Relaxed structures from a DFT study of interstitial Ag at the perfect screw dislocation in CdTe (F-43m)

They can include metastable forms and reference structures, such as a clean host or a free molecule. Learned potentials proposed many of the starting structures, and made any amorphous part.

The defect in the dipole's cell (AgCd288Te288), relaxed in r2SCAN:
577
Lattice="24.4714 -22.6404 2.3182 23.7863 22.6404 -2.3204 0 0 18.5481" pbc="T T T"
Cd 33.028 11.863 -0.904
Cd 30.338 8.076 -0.776
Cd 16.942 11.711 -0.849
Te 16.953 14.55 -0.791
Te 27.673 7.103 -0.65
Cd 22.299 7.971 -0.65
Te 22.312 10.809 -0.668
Te 30.352 10.91 -0.721
Cd 24.979 11.781 -0.628
Cd 19.619 15.509 -0.555
Te 24.974 14.616 -0.491
Cd 27.641 15.591 -0.532
Te 19.553 18.336 -0.254
Te 27.584 18.42 -0.255
Cd 22.214 19.316 -0.182
Te 2.276 -0.474 0.217
Cd 30.569 -3.253 0.347
Cd 45.14 0.417 0.31
Cd 4.933 0.509 0.274
Te 42.467 -0.563 0.421
Cd 14.46 -3.304 0.486
Te 10.301 -0.436 0.503
Te 4.892 3.335 0.545
Te 36.061 -4.15 0.621
Cd 7.558 4.287 0.749
Cd 39.752 4.21 0.802
Te 7.56 7.123 0.804
Cd 36.042 -7 0.928
Cd 36.969 0.49 1.04
Te 39.73 7.045 0.983
Te 37.049 3.313 1.073
Cd 10.245 8.021 1.08
Cd 12.915 11.802 1.133
Te 12.941 3.248 1.292
Te 15.604 7.019 1.339
Cd 34.336 8.112 1.316
Cd 11.921 -6.955 1.404
Cd 12.922 0.411 1.404
Te 34.358 10.937 1.414
Cd 15.624 4.177 1.534
Te 31.676 7.144 1.541
Cd 18.285 7.939 1.544
Te 18.295 10.777 1.473
Te 9.247 -7.939 1.604
Cd 31.662 4.313 1.613
Cd 20.964 11.736 1.645
Cd 28.999 11.833 1.613
Te 11.935 -4.121 1.723
Te 20.989 3.244 1.737
Te 23.654 7.053 1.674
Cd 26.32 8.025 1.67
Te 26.331 10.862 1.686
Cd 38.553 -3.268 1.826
Te 34.382 -0.448 1.847
Te 29.008 3.338 1.791
Cd 23.653 4.218 1.811
Te 20.963 14.572 1.757
Te 28.997 14.668 1.771
Cd 23.628 15.545 1.837
Te 18.353 -0.565 1.861
Cd 6.46 -3.233 1.966
Cd 21.013 0.412 1.992
Te 26.378 -0.48 2.105
Cd 29.02 0.514 2.077
Te 23.571 18.373 2.11
Cd 26.231 19.357 2.088
Te 23.889 -4.269 2.5
Cd 18.531 -3.348 2.528
Cd 26.548 -3.292 2.535
Te 46.514 -0.516 2.595
Te 6.284 -0.444 2.573
Cd 0.92 0.465 2.554
Te 31.931 -4.2 2.703
Cd 23.999 -18.421 2.831
Cd 23.953 -7.096 2.786
Te 15.876 -4.292 2.812
Cd 34.57 -3.197 2.807
Cd 41.096 0.37 2.802
Cd 8.931 0.533 2.826
Te 21.328 -19.392 2.902
Te 26.666 -11.782 2.95
Te 21.288 -8.061 2.858
Te 29.33 -7.985 2.863
Te 23.991 -15.586 2.962
Cd 26.661 -14.619 2.972
Cd 21.299 -10.893 2.981
Cd 29.336 -10.823 3.032
Cd 32.005 -7.041 3.01
Cd 18.629 -14.672 3.089
Te 18.625 -11.838 3.149
Cd 15.927 -7.11 3.111
Te 38.441 -0.638 3.119
Te 41.081 3.214 3.08
Te 8.915 3.357 3.078
Te 34.711 -11.775 3.249
Te 37.39 -7.994 3.273
Cd 38.391 8.019 3.329
Cd 35.695 4.259 3.442
Te 11.587 7.055 3.423
Cd 13.259 -10.795 3.512
Te 14.258 10.825 3.474
Cd 11.59 4.212 3.577
Te 35.709 7.094 3.565
Cd 14.266 7.983 3.635
Te 13.256 -7.958 3.683
Cd 40.058 -7.126 3.819
Te 14.307 -0.654 3.849
Cd 16.943 11.712 3.774
Cd 33.019 11.877 3.76
Te 16.954 14.547 3.805
Te 16.956 3.204 3.881
Te 33.032 3.363 3.907
Te 19.632 7 3.874
Cd 30.33 8.077 3.872
Te 30.347 10.912 3.923
Cd 7.886 -7.017 3.95
Cd 19.627 4.162 4.037
Te 27.665 7.106 3.993
Cd 22.298 7.973 3.985
Te 22.31 10.811 3.967
Cd 24.978 11.782 4.009
Te 40.019 -4.299 4.076
Cd 16.953 0.357 4.133
Te 25.004 3.293 4.143
Cd 27.663 4.273 4.108
Te 24.975 14.618 4.146
Cd 19.616 15.506 4.075
Cd 27.641 15.593 4.106
Te 7.821 -4.18 4.25
Cd 10.468 -3.174 4.169
Cd 33.032 0.541 4.172
Te 22.376 -0.519 4.344
Cd 42.675 -3.346 4.394
Te 30.394 -0.451 4.392
Cd 25.03 0.464 4.405
Te 19.573 18.333 4.363
Te 27.583 18.423 4.386
Cd 22.229 19.316 4.445
Cd 22.536 -3.327 4.8
Te 2.285 -0.472 4.846
Te 19.88 -4.302 4.862
Te 27.907 -4.228 4.879
Cd 45.154 0.421 4.945
Cd 4.941 0.511 4.908
Cd 30.564 -3.245 4.985
Te 25.35 -19.347 5.138
Te 25.303 -8.026 5.116
Cd 14.461 -3.303 5.125
Te 42.491 -0.566 5.066
Te 10.299 -0.437 5.143
Cd 19.969 -18.459 5.237
Cd 28.016 -18.376 5.186
Cd 19.942 -7.125 5.174
Cd 27.969 -7.059 5.163
Te 36.061 -4.146 5.209
Te 4.894 3.336 5.183
Te 28.012 -15.541 5.293
Cd 22.64 -14.661 5.287
Te 22.643 -11.825 5.298
Cd 25.312 -10.861 5.262
Te 33.374 -7.967 5.35
Te 19.966 -15.622 5.394
Cd 30.684 -14.585 5.429
Te 30.692 -11.747 5.364
Te 17.274 -8.064 5.42
Cd 39.752 4.195 5.431
Cd 7.56 4.287 5.386
Te 7.56 7.121 5.441
Cd 17.279 -10.896 5.479
Cd 33.372 -10.812 5.545
Cd 36.045 -6.986 5.543
Cd 37.04 0.43 5.569
Te 39.73 7.033 5.617
Te 37.066 3.262 5.699
Cd 10.246 8.017 5.717
Te 14.594 -11.785 5.8
Cd 12.915 11.794 5.764
Te 12.94 3.247 5.93
Cd 34.367 8.05 5.911
Cd 11.922 -6.954 6.046
Cd 12.92 0.41 6.042
Te 15.603 7.017 5.979
Te 34.366 10.888 6.04
Te 18.296 10.771 6.098
Cd 15.623 4.176 6.172
Cd 31.678 4.303 6.235
Te 31.687 7.134 6.172
Cd 18.286 7.934 6.176
Te 9.244 -7.929 6.252
Te 23.648 7.054 6.313
Cd 26.313 8.028 6.312
Te 26.324 10.864 6.326
Cd 20.961 11.737 6.281
Cd 28.992 11.835 6.253
Te 11.936 -4.12 6.362
Cd 38.597 -3.298 6.388
Te 20.986 3.245 6.377
Te 29.02 3.335 6.424
Cd 23.649 4.219 6.449
Te 20.961 14.573 6.389
Te 28.992 14.67 6.411
Te 18.35 -0.568 6.5
Te 34.428 -0.447 6.47
Cd 23.625 15.547 6.473
Cd 6.458 -3.231 6.604
Cd 21.008 0.413 6.634
Te 26.398 -0.477 6.738
Cd 29.049 0.509 6.693
Cd 26.226 19.359 6.727
Te 23.565 18.375 6.752
Te 23.887 -4.269 7.138
Cd 18.529 -3.351 7.167
Cd 26.544 -3.289 7.171
Te 46.543 -0.515 7.219
Te 6.28 -0.442 7.214
Cd 0.944 0.47 7.187
Te 31.942 -4.198 7.333
Cd 23.952 -7.096 7.424
Te 15.875 -4.298 7.45
Cd 34.589 -3.201 7.399
Cd 41.086 0.362 7.426
Te 21.327 -19.389 7.535
Cd 23.997 -18.419 7.467
Te 21.287 -8.061 7.496
Te 29.329 -7.985 7.499
Cd 8.928 0.533 7.466
Te 23.99 -15.584 7.599
Cd 26.66 -14.619 7.609
Te 26.665 -11.782 7.586
Cd 21.296 -10.894 7.619
Cd 32.003 -7.038 7.637
Cd 18.625 -14.676 7.727
Cd 29.336 -10.822 7.667
Cd 15.924 -7.117 7.747
Te 38.45 -0.676 7.715
Te 41.084 3.207 7.717
Te 8.915 3.357 7.716
Te 18.623 -11.841 7.787
Te 34.71 -11.781 7.884
Te 37.387 -8.004 7.896
Cd 38.394 8.008 7.961
Cd 13.255 -10.807 8.149
Cd 35.717 4.231 8.056
Te 11.585 7.056 8.062
Te 14.254 10.826 8.113
Cd 11.589 4.212 8.216
Te 35.717 7.07 8.194
Te 13.255 -7.969 8.32
Cd 14.263 7.984 8.274
Cd 40.067 -7.18 8.43
Cd 16.949 11.681 8.408
Cd 33.026 11.859 8.376
Te 16.969 14.514 8.422
Te 14.306 -0.657 8.486
Te 16.955 3.204 8.519
Te 33.044 3.359 8.537
Te 19.626 7.006 8.515
Cd 30.337 8.072 8.499
Cd 7.879 -7.011 8.595
Te 40.077 -4.354 8.633
Te 27.67 7.103 8.626
Cd 22.294 7.974 8.624
Te 22.304 10.812 8.605
Te 30.35 10.907 8.555
Cd 24.972 11.785 8.648
Cd 19.624 4.167 8.676
Cd 27.667 4.27 8.736
Cd 19.619 15.505 8.71
Cd 27.634 15.594 8.746
Cd 10.467 -3.173 8.807
Cd 16.951 0.356 8.771
Cd 33.046 0.536 8.771
Te 25.007 3.293 8.777
Te 24.967 14.62 8.786
Te 7.819 -4.175 8.891
Cd 42.711 -3.356 9.017
Te 22.385 -0.517 8.979
Te 30.407 -0.451 9.022
Cd 25.042 0.464 9.035
Te 19.565 18.331 9.012
Te 27.578 18.423 9.025
Cd 22.221 19.32 9.087
Cd 22.539 -3.326 9.44
Te 19.882 -4.301 9.501
Te 27.906 -4.228 9.514
Te 2.278 -0.471 9.494
Cd 4.934 0.511 9.55
Cd 30.563 -3.247 9.606
Cd 45.197 0.427 9.564
Te 42.543 -0.57 9.659
Te 25.352 -19.343 9.774
Cd 28.018 -18.372 9.823
Te 25.304 -8.025 9.753
Cd 19.941 -7.125 9.811
Cd 27.971 -7.059 9.8
Te 36.077 -4.168 9.815
Cd 14.459 -3.307 9.761
Te 10.299 -0.436 9.781
Te 4.893 3.338 9.82
Cd 19.971 -18.464 9.874
Te 28.013 -15.538 9.929
Cd 22.638 -14.662 9.923
Te 22.643 -11.825 9.935
Cd 25.313 -10.86 9.899
Te 19.966 -15.625 10.03
Te 30.689 -11.747 10
Te 33.368 -7.975 9.98
Cd 7.559 4.289 10.023
Cd 30.685 -14.585 10.065
Cd 17.277 -10.899 10.116
Te 17.274 -8.066 10.057
Cd 37.018 0.41 10.142
Cd 39.76 4.19 10.064
Te 7.56 7.125 10.079
Cd 33.371 -10.819 10.179
Cd 36.037 -7 10.161
Te 37.074 3.241 10.339
Te 39.732 7.027 10.255
Te 14.595 -11.795 10.436
Cd 10.245 8.022 10.356
Cd 12.909 11.801 10.401
Cd 34.369 8.056 10.525
Te 12.94 3.247 10.568
Te 15.603 7.019 10.617
Cd 11.918 -6.958 10.679
Cd 12.921 0.41 10.679
Te 34.366 10.891 10.669
Cd 15.623 4.178 10.81
Te 31.691 7.134 10.803
Cd 18.283 7.942 10.821
Te 18.288 10.779 10.753
Te 9.245 -7.943 10.882
Cd 38.679 -3.357 10.884
Cd 31.675 4.303 10.852
Te 23.65 7.055 10.948
Cd 26.316 8.027 10.944
Cd 20.958 11.735 10.921
Cd 28.995 11.832 10.885
Te 11.934 -4.124 10.998
Te 20.987 3.247 11.012
Te 26.326 10.863 10.96
Te 20.953 14.571 11.032
Te 28.993 14.667 11.045
Te 18.352 -0.566 11.135
Te 34.43 -0.429 11.103
Te 29.021 3.333 11.057
Cd 23.651 4.22 11.082
Cd 23.619 15.547 11.114
Cd 6.453 -3.229 11.244
Cd 21.01 0.415 11.266
Cd 29.055 0.506 11.32
Te 26.404 -0.476 11.373
Te 23.558 18.375 11.393
Cd 26.22 19.357 11.367
Te 23.895 -4.267 11.776
Cd 18.529 -3.349 11.803
Cd 26.554 -3.289 11.812
Cd 0.923 0.467 11.835
Cd 34.556 -3.189 11.936
Te 46.518 -0.514 11.878
Te 6.28 -0.44 11.852
Te 31.928 -4.201 11.967
Cd 41.201 0.335 12.036
Cd 24.001 -18.414 12.105
Te 21.289 -8.061 12.133
Te 29.334 -7.982 12.138
Cd 23.954 -7.094 12.061
Te 15.875 -4.296 12.086
Te 38.589 -0.804 12.118
Cd 8.928 0.535 12.103
Te 21.333 -19.386 12.173
Te 23.993 -15.58 12.235
Cd 26.664 -14.615 12.246
Te 26.667 -11.778 12.223
Cd 21.297 -10.894 12.256
Cd 29.338 -10.82 12.305
Cd 32.011 -7.042 12.27
Cd 18.627 -14.678 12.363
Te 18.624 -11.843 12.424
Cd 15.924 -7.115 12.382
Te 41.081 3.183 12.354
Te 8.915 3.359 12.353
Te 34.706 -11.773 12.525
Te 37.393 -7.992 12.527
Cd 35.673 4.243 12.636
Cd 38.394 8.019 12.59
Te 11.586 7.058 12.699
Te 14.253 10.833 12.749
Cd 13.256 -10.806 12.78
Te 35.713 7.085 12.818
Cd 11.59 4.214 12.852
Cd 14.264 7.989 12.911
Te 13.255 -7.968 12.954
Cd 33.026 11.864 13.004
Cd 40.104 -7.253 13.059
Te 14.307 -0.655 13.123
Cd 30.338 8.071 13.13
Cd 16.943 11.7 13.067
Te 16.947 14.538 13.115
Cd 7.881 -7.016 13.223
Te 40.084 -4.432 13.232
Te 16.956 3.205 13.155
Te 33.028 3.378 13.178
Te 19.629 7.006 13.153
Te 22.306 10.812 13.242
Te 30.352 10.906 13.188
Cd 19.626 4.167 13.312
Te 27.671 7.105 13.26
Cd 22.297 7.974 13.261
Cd 24.975 11.782 13.284
Cd 10.466 -3.174 13.442
Cd 16.953 0.357 13.407
Cd 33.04 0.567 13.383
Te 25.007 3.294 13.411
Cd 27.667 4.272 13.367
Te 24.969 14.618 13.421
Cd 19.614 15.49 13.358
Cd 27.637 15.592 13.38
Te 7.819 -4.179 13.524
Te 22.382 -0.517 13.612
Cd 42.69 -3.377 13.671
Te 30.413 -0.448 13.658
Cd 25.038 0.465 13.664
Te 19.553 18.321 13.66
Te 27.579 18.421 13.66
Cd 22.213 19.314 13.73
Te 19.882 -4.3 14.136
Cd 22.539 -3.325 14.074
Te 2.277 -0.472 14.132
Te 27.924 -4.222 14.155
Cd 45.142 0.407 14.228
Cd 4.934 0.512 14.187
Cd 30.583 -3.239 14.261
Te 25.352 -19.344 14.411
Te 25.309 -8.022 14.39
Cd 19.942 -7.123 14.447
Cd 27.975 -7.054 14.438
Cd 14.46 -3.304 14.397
Te 42.475 -0.596 14.364
Te 10.299 -0.436 14.417
Cd 19.965 -18.467 14.509
Cd 28.018 -18.37 14.46
Cd 25.315 -10.858 14.536
Te 36.041 -4.104 14.486
Ag 37.47 -1.539 14.524
Te 4.894 3.338 14.457
Te 28.016 -15.534 14.567
Cd 22.64 -14.663 14.56
Te 22.646 -11.825 14.572
Te 30.699 -11.735 14.638
Te 33.385 -7.938 14.627
Te 19.967 -15.628 14.667
Cd 30.688 -14.575 14.703
Te 17.274 -8.062 14.692
Cd 39.835 4.233 14.713
Cd 7.559 4.292 14.66
Te 7.562 7.128 14.715
Cd 17.278 -10.894 14.751
Cd 33.378 -10.792 14.819
Cd 36.077 -7.032 14.817
Te 39.745 7.067 14.889
Cd 10.246 8.028 14.991
Cd 12.917 11.806 15.041
Te 14.595 -11.786 15.071
Te 37.042 3.583 15.056
Te 12.94 3.248 15.204
Cd 34.362 8.067 15.151
Cd 11.921 -6.957 15.314
Cd 12.92 0.411 15.316
Te 15.603 7.02 15.252
Te 34.364 10.903 15.3
Cd 15.624 4.178 15.446
Te 31.689 7.139 15.441
Te 18.292 10.778 15.394
Te 9.246 -7.939 15.514
Cd 31.668 4.312 15.516
Cd 18.285 7.94 15.459
Cd 28.998 11.831 15.52
Te 11.935 -4.123 15.633
Cd 38.778 -3.808 15.644
Te 20.989 3.246 15.648
Te 23.653 7.054 15.585
Cd 26.319 8.026 15.581
Te 26.329 10.862 15.596
Cd 20.962 11.733 15.561
Te 29.015 3.338 15.693
Cd 23.653 4.219 15.719
Te 20.958 14.569 15.674
Te 28.996 14.666 15.68
Te 18.354 -0.565 15.771
Te 34.286 -0.45 15.804
Cd 36.678 0.996 15.773
Cd 23.624 15.544 15.75
Cd 6.455 -3.232 15.879
Cd 21.013 0.414 15.903
Cd 29.041 0.514 15.946
Te 26.394 -0.476 16.003
Te 23.559 18.372 16.03
Cd 26.221 19.355 16.002
Te 23.893 -4.265 16.41
Cd 18.53 -3.349 16.439
Cd 26.552 -3.288 16.445
Te 46.514 -0.52 16.516
Te 6.28 -0.443 16.487
Cd 0.92 0.464 16.469
Te 31.965 -4.178 16.617
Cd 23.994 -18.423 16.739
Cd 23.957 -7.091 16.697
Te 15.875 -4.294 16.723
Cd 41.057 0.38 16.704
Cd 8.928 0.535 16.738
Te 21.323 -19.4 16.807
Te 21.292 -8.054 16.768
Te 29.339 -7.977 16.773
Cd 34.632 -3.221 16.773
Te 23.99 -15.587 16.873
Cd 26.661 -14.618 16.883
Te 26.669 -11.779 16.86
Cd 21.306 -10.886 16.892
Cd 29.34 -10.817 16.942
Cd 32.009 -7.022 16.923
Cd 18.643 -14.655 16.998
Cd 15.925 -7.113 17.019
Te 41.09 3.214 17.008
Te 8.915 3.359 16.989
Te 18.631 -11.824 17.06
Te 38.425 -0.703 17.117
Te 34.712 -11.766 17.159
Te 37.396 -7.978 17.194
Cd 38.411 8.038 17.239
Te 11.587 7.06 17.333
Cd 13.256 -10.8 17.417
Cd 35.632 4.425 17.445
Te 14.256 10.834 17.387
Cd 11.589 4.215 17.488
Te 35.691 7.221 17.504
Cd 14.265 7.989 17.546
Te 13.255 -7.963 17.591
Cd 40.084 -7.173 17.753
Te 14.308 -0.655 17.759
Te 16.957 3.204 17.791
Te 33.017 3.375 17.831
Te 19.632 7.003 17.789
Cd 7.884 -7.016 17.859
Cd 19.627 4.164 17.949
Cd 16.954 0.356 18.043
Te 25.007 3.293 18.05
Cd 27.666 4.27 18.012
Te 40.031 -4.328 18.075
Cd 10.469 -3.174 18.078
Cd 32.941 0.553 18.135
Te 7.822 -4.18 18.159
Te 22.384 -0.516 18.25
Cd 42.705 -3.338 18.303
Te 30.332 -0.459 18.312
Cd 25.041 0.465 18.304
Cd 22.541 -3.324 18.71
Te 19.883 -4.297 18.772
Te 27.909 -4.23 18.788
Te 25.347 -19.347 19.048
Te 25.305 -8.026 19.026
Cd 19.986 -18.461 19.148
Cd 28.014 -18.375 19.096
Cd 19.946 -7.119 19.084
Cd 27.971 -7.061 19.075
Te 28.012 -15.539 19.203
Cd 22.641 -14.662 19.198
Te 22.645 -11.825 19.209
Cd 25.315 -10.861 19.173
Te 19.967 -15.623 19.303
Cd 30.684 -14.583 19.34
Te 30.692 -11.744 19.275
Te 17.277 -8.053 19.33
Te 33.371 -7.963 19.263
Cd 17.285 -10.883 19.391
Cd 33.372 -10.811 19.458
Te 14.6 -11.767 19.71
